Simulation summary

formula  symmetry  system  theory  θD from the mean sound velocity [K]
AlGaP2  P-4m2, no. 115  1 + 1 superlattice  GGA-PBEsol  466.4
CuAu-ordered Ga2PAs  P-4m2, no. 115  -  GGA-PBEsol  377.4